Calculated properties

compound	functional	remark	log10 of an upper bound on the high-pressure rate constant in s⁻¹ (200 °C)	log10 of an upper bound on the high-pressure rate constant in s⁻¹ (300 °C)	log10 of an upper bound on the high-pressure rate constant in s⁻¹ (400 °C)
gas-phase reaction SeHEt → SeH + Et	a collision-limit estimate on CCSD(T)//PBE0-D3(BJ)	not checked against measurements	-10.8	-5.8	-2.3
gas-phase reaction GaCl → Ga + Cl	a collision-limit estimate on ωB97M(2)//PBE0-D3(BJ)	not checked against measurements	-36.0	-27.1	-20.9